Simulation summary

Task: estimate the r²SCAN+rVV10 on r²SCAN geometries result for the recoil ejection of F from the surface of F-Si(100)(2×1) with one Si-F bond on each dimer atom (kick 50° from the outward normal at a random open azimuth to the F atom, which has 1 F-Si bond to the surface and is outermost, 1.18 nm² cell at 0 K) (remark: the same calculation in r2SCAN missed its lab check on differences between elements' cohesive energies).
Answer: ΔE for removal of neutral F to infinity (all atoms frozen) 5.76 eV